Crystal	Space group	Case	Functional	Remark	Result
BaSrZn4O6	C2/m	-	PET-OMat-S (machine-learned potential)	-	volume 15.1 Å³/atom
V2Ru3	I4/mmm	-	r2SCAN	-	volume 13.6 Å³/atom
C7H7IN2S	P-1	at p = 2 GPa	HSE06+D3	-	lattice constant a 5.086 Å; lattice constant b 8.422 Å; lattice constant c 9.543 Å; density 2.304 g/cm³; mean distance to the nearest neighbour 1.199 Å
Ga2AlP3	Cm	-	r2SCAN	-	hole mass (harmonic mean over directions) 0.266 m_e
Fe2AgAl3	P4/mmm	-	LDA	-	net magnetic moment 0.10 μB/atom
Mg2SnS4	I-42m	-	LDA	-	volume 23.8 Å³/atom
C4H8N2O2Se	P-1	-	rVV10	doubtful	mean electron effective mass 3.47 m_e
Ni2PdSn2	P3m1	biaxially strained by +1.5% in the (0001) plane	MACE-MPA-0 (machine-learned potential)	-	energy relative to the unstrained cell 6.110 meV/atom; mean in-plane stress, positive in tension 3.771 GPa
Pb2CdSSe2	I4mm	biaxially strained by -0.8% in the (001) plane	PBEsol	-	density of states within about 0.2 eV of the Fermi level 0.070 states/eV per atom; energy relative to the unstrained cell 1.572 meV/atom; mean in-plane stress, positive in tension -1.117 GPa
Sr2Ca2Sb2Se	I4/mmm	-	rSCAN	-	hole mass (harmonic mean over directions) 0.364 m_e
Sn3Ge2	Imm2	ε_[001] = -1%, uniaxial	GFN1-xTB (tight binding)	-	volume 28.8 Å³/atom
Ba2CaSe2F2	P-4m2	-	r2SCAN	-	density 4.496 g/cm³; mean distance to the nearest neighbour 2.734 Å; lattice constant a 4.289 Å; lattice constant c 10.25 Å; mean distance from the Ca site to its 4 nearest neighbours 2.862 Å